First-principles data

Compound; Space group; System; Theory; Remark; Result
(101)-oriented alpha-cristobalite SiO2 with 4.9 Q3 Si-OH surface sites per nm²; -; "band of the O-H stretch of OH bonded to Hf (the lower in wavenumber of 2 such; one mode per cell) at the reacting site after the step Hf-O-H* + SiH(NMe2)3 → Hf-O-SiH(NMe2)2* + HNMe2 (earlier: HfCl4 binds at O-H and loses Cl as HCl, then H2O replaces the grafted group's Cl with OH, releasing HCl (three times)), cell area 1.6 nm²"; PBEsol; "not checked against measurements; the product may have lower forms; rough, from few k-points"; IR band intensity per simulation cell (sum over both field directions parallel to the surface) 51 km/mol
clean GaN(10-10) surface; -; "surface Ga atom (bonded to 3 N, and to Cl of the adsorbate; 0.2 Å below the adsorbate-free surface's top heavy atom; one of 2 alike) beside reacted SiCl4 (split into Cl3Si (on Ga and N) and Cl (on Ga)), adsorbate coverage of 1.01 per nm²"; PBEsol ΔSCF on r²SCAN+rVV10 geometries; "its lab check passed, but had no case like this; other products may be lower"; Ga 2p3/2 binding energy shift relative to the substrate peak 0.40 eV
V; Im-3m, #229; migration of the B interstitial, in 1 bar B2H6 + 1 bar H2, dilute limit assumed, compound phases excluded; r²SCAN+rVV10 + harmonic transition-state theory on rescaled r²SCAN geometries and vibrations; "the same calculation in r2SCAN missed its lab check on diffusivities; run without spin, though r2SCAN would give the crystal moments; beyond the dilute limit, so only a formal value"; "log10 permeability in atoms/(m·s) at 100 °C 22.4; log10 permeability in atoms/(m·s) at 400 °C 25.1; log10 permeability in atoms/(m·s) at 800 °C 26.5"
clean Al(111); -; ordered monolayer of the phosphonic acid C10H6F17O3P (R-PO(OH)2 → RPO3* + H2, R = 1H,1H,2H,2H-perfluorodecyl), coverage 3.63 molecules nm⁻², 1 per surface cell; rev-vdW-DF2; "this kind of calculation missed its lab check; such changes were mostly too negative; a thicker slab binds a little more weakly"; work-function modification Δϕ due to the coating 0.93 eV
non-crystalline In-Ga oxide of metal composition In:Ga = 3:1; -; "O atom (neighbours Ga at 1.88 Å (which has 3 O), In at 2.20 Å (6 O), In at 2.20 Å (5 O), In at 2.26 Å (6 O); 3.41 Å from the defect) at an O vacancy holding one H (charge -1; as H on metal; the missing O was bonded to 3 In and 1 Ga; nearest metals Ga at 1.7 Å, In at 1.9 Å, In at 2.4 Å, In at 2.5 Å and In at 3.6 Å)"; r2SCAN; "such values missed their lab check; a learned potential made the glass; it may ionize in a larger cell; metals trap two of the electrons, and in HSE06 such forms are almost never as stable as charge +1"; "NQCC C_Q for ¹⁷O -1.74 MHz; quadrupolar asymmetry parameter ηQ 0.68"
amorphous Ga-Zn oxide (Ga:Zn = 1:1); -; 90 O atoms, defect-free, quenched sample 8; r2SCAN; "such values missed their lab check; a learned potential made the glass"; "absolute oxygen-17 quadrupolar coupling C_Q averaged over all oxygen atoms 4.20 MHz; ¹⁷O QCC C_Q (mean magnitude over the 53 oxygen atoms coordinated to 3 metal centers) 4.98 MHz; ¹⁷O QCC C_Q (mean magnitude over the 35 oxygen atoms coordinated to 4 metal centers) 2.93 MHz"
*SiBrN(CH3)2 decomposition to *N(CH3)2 + *SiBr over the Si-terminated (021) facet of ZrSi2 (lattice constants c < a < b); -; -; r²SCAN+rVV10//rev-vdW-DF2; not checked against measurements; ΔE of reaction with adsorbates at infinite separation -0.78 eV
dissociation of adsorbed Si2H6 into SiH3SiH2* and H* on Rh(111) bearing 1.3 hexafluoroacetylacetonate per nm²; -; 1.57 nm² cell, hfac: hexafluoroacetylacetonate; harmonic transition-state theory on r²SCAN+rVV10//rev-vdW-DF2; "the same calculation in rev-vdW-DF2 missed its lab check on clean surfaces' barriers; it may split as it lands; no saddle was found on the path; the slab's lower magnetic state isn't used; further bonds break past the saddle"; "log10 of the forward rate constant in s⁻¹ at 200 °C 12.9; log10 of the forward rate constant in s⁻¹ at 300 °C 13.0; log10 of the forward rate constant in s⁻¹ at 400 °C 13.1"
amorphous indium gallium zinc oxide with an atomic ratio of In:Ga:Zn = 3:1:1; -; "In atom (bonded to 5 O; 3.56 Å from the defect) at an O vacancy holding two H (charge 0; as two H on metals; the missing O was bonded to 1 In and 2 Ga; nearest metals Ga at 2.0 Å, Ga at 2.2 Å, In at 2.7 Å, In at 3.4 Å and In at 3.6 Å)"; r2SCAN; "such values missed their lab check, which had only other elements; a learned potential made the glass; the sign means little, as η is near 1"; "¹¹⁵In nuclear quadrupole coupling constant (C_Q) -166 MHz; quadrupolar asymmetry parameter ηQ 0.94"
hydroxylated MgO(111) with 13.1 bridging OH groups per nm²; -; "band of the rock of CH3 bonded to N (the highest in wavenumber of 3 such; 3 modes per cell) at the reacting site after the step O-H* + Hf(NMe2)4 → O-Hf(NMe2)3* + HNMe2, cell area 0.9 nm²"; PBEsol; "such values missed their lab check in r2SCAN+rVV10; the product may have lower forms"; intensity-weighted average harmonic wavenumber 1212 cm⁻¹
NiSi2; Fm-3m, #225; Be diffusion by exchange with a vacancy, substituting for Si, as a complex with a vacant Si site; r2SCAN; -; "Bader charge of Be in the lowest-energy configuration 1.57 e; m_Be, lowest-energy state 0 μ_B; relaxation volume in the lowest-energy state -16.0 Å^3; nearest beryllium-nickel separation in the lowest-energy state 2.36 Å; nearest beryllium-silicon separation in the lowest-energy state 2.61 Å"
monoclinic HfO2; P21/c; C on O's site next to Mg on Hf's site, charge +1, spin 1/2, on the O site with 3 Hf at a mean 2.08 Å, about C1 symmetry, nucleus: Mg with 6 O at 1.97 to 2.46 Å and 1 C at 2.16 Å, part of the defect, 2.16 Å from the atom with the most spin; PBEsol on HSE06 geometries; -; "e²qQ/h for ²⁵Mg 10.2 MHz; atomic spin population (Voronoi partitioning) 0.048 electrons"
I41/amd TiO2 (anatase) as a freestanding (101) slab 6 cation layers thick; -; 2×1 cell, bare, 1 Ge_Ti per 39 Å² cell, dopants in the outermost cation layer; r²SCAN+rVV10; this method missed its lab check; Ge segregation energy from the middle of the slab, negative values favourable 0.096 eV per Ge
ruthenium (10-10) surface, bare before adsorption, with 17.4 × 10¹⁴ Br atoms/cm² adsorbed; -; reaction 1/2 Br2(g) → Br(surface), 0.92 nm² surface cell; r²SCAN+rVV10; "this method missed its lab check; a lower structure may exist; a rebuilt layer, which a real surface needn't reach; its electronic state is in doubt; r2SCAN+rVV10's magnetism here may be an artefact"; "cumulative average reaction energy up to this coverage, starting from zero -1.36 eV; coverage-averaged reaction energy, 13.1 nm⁻² → this coverage -0.47 eV"
amorphous In2O3; -; "O atom (bonded to 3 In; 3.48 Å from the defect) at an O vacancy (charge +2; the missing O was bonded to 3 In; nearest metals In at 2.0 Å, In at 2.1 Å, In at 2.2 Å, In at 3.4 Å and In at 3.6 Å)"; r2SCAN; "such values missed their lab check; a learned potential made the glass"; "NQCC C_Q for ¹⁷O 5.54 MHz; quadrupolar asymmetry parameter ηQ 0.29"
amorphous In-Zn oxide (In:Zn = 2:1); -; O atom (neighbours Zn at 1.91 Å (which has 4 O), In at 2.08 Å (6 O), In at 2.12 Å (5 O)), defect-free, quenched sample 1, 1 eV broadening, energy scale calibrated to ZnO's measured peak; LAK with a full core hole on r²SCAN geometries; "such values missed their lab check; a learned potential made the glass"; "X-ray absorption onset E_onset at the O K edge (0.25 Mb criterion) 531.44 eV; O K-edge absorption centroid position in the 528–548 eV window 538.08 eV; position of the 1st of 3 absorption peaks at the O K edge 534.1 eV; energy position of oxygen K-edge XANES peak 2 of 3 538.5 eV; O K-edge absorption peak energy (3rd of 3 peaks) 543.7 eV"
interstitial hydrogen in amorphous indium silicon oxide (In:Si = 5:1); -; site average; HISS; "a learned potential made the glass; not checked against measurements; some of its traps are shallow in r2SCAN, and may ionise in a larger cell"; energy of a hydroxyl group with two neighbouring trapped electrons, referenced to the hydride (net charge -1) -0.60 eV
polar Pca2₁ phase of ZrO2 with 3.12 cat.% Ca and 3.12 cat.% W; -; no applied stress, one SQS realization with cell contents Zr30CaWO64; r²SCAN+rVV10; not checked against measurements; ε∞ (mean) 5.08
non-crystalline In-Zn oxide of metal composition In:Zn = 1:2; -; O atom (bonded to 2 In and 2 Zn at 1.94 to 2.23 Å), quenched structure 4, no defects; HSE06 on r²SCAN geometries; "such values missed their lab check; a learned potential made the glass; the sign means little, as η is near 1"; NQCC C_Q for ¹⁷O 2.00 MHz
amorphous indium gallium zinc oxide with an atomic ratio of In:Ga:Zn = 2:1:3; -; O atom (bonded to 2 In and 1 Zn at 1.98 to 2.12 Å), quenched structure 3, no defects; HSE06 on r²SCAN geometries; "such values missed their lab check; a learned potential made the glass"; NQCC C_Q for ¹⁷O 5.11 MHz
the reaction Rh(CH2CHCH2)(CO)2* → Rh(CO)2* + CH2CHCH2* on Si-terminated MnP-type RhSi(011) (axes b < a < c) precovered with 3.8 CH2CHCH2 per nm²; -; 1.58 nm² cell; harmonic transition-state theory on rev-vdW-DF2; "this method missed its lab check on clean surfaces' barriers; the layer has a lower arrangement that the search missed; the saddle has no imaginary mode on a rigid slab; the surface itself rearranges; may be too fast, as any rise to the separated fragments isn't counted"; "log10 of the forward rate constant in s⁻¹ at 200 °C 9.9; log10 of the forward rate constant in s⁻¹ at 300 °C 10.8; log10 of the forward rate constant in s⁻¹ at 400 °C 11.3"
amorphous InGaZnO4 with 6.9 OH per nm²; -; reaction OH* + H2S → SH* + H2O (surface group's replacement), 1.16 nm² cell; rev-vdW-DF2//r²SCAN+rVV10; "not checked against measurements; a higher saddle may lie on the way; one patch of a glass that a learned potential made; other bonds change too; the saddle covers only a later part of the step; the saddle covers only part of the step"; reverse Ea, largest rise from a local minimum to a saddle along the reverse path 0.70 eV
wurtzite AlN; P6_3mc, #186; Ti substitutional on Al (Ti_Al), charge -1, spin 1, about C3v symmetry, nucleus: Al with 4 N at 1.89 to 1.93 Å, 4.73 Å from the atom with the most spin; DD-PBE0 on HSE06 geometries; -; "²⁷Al quadrupolar coupling constant 2.39 MHz; atomic spin population (Voronoi partitioning) 0.001 electrons"
interstitial O near the SiO2/Al0.25Ga0.75N interfaces on both polar faces; -; 0.5 Å into the amorphous SiO2 from interface 2, the N face, (000-1), of Al0.25Ga0.75N against SiO2, bonded to 2 Si at charge 0, bonded to 1 Ga + 1 Si at charge -2; HSE06; "one site in one model; the defect moves or rebonds away from this site; not converged with the cell's size; an unsure charge correction; its depth differs with its charge; this method missed its lab check; includes rebonding"; mass-weighted displacement ΔQ between charge states 0 and -2 20.1 amu^½ Å